r2SCAN run on Rb2K(CO3)2 in C2/m finished: NN C–O separation = 1.28 Å, NN K–O separation = 2.66 Å, NN Rb–O separation = 2.98 Å
r2SCAN run on SrAu₂Zn in #166 finished: NN Au–Zn separation = 2.68 Å, NN Sr–Au separation = 3.27 Å
r2SCAN run on Zr₄RhGe in #97 finished: NN Rh–Ge separation = 2.73 Å, NN Zr–Rh separation = 2.83 Å
r2SCAN run on Cs in #141 finished: smallest cesium–cesium separation d_min = 5.16 Å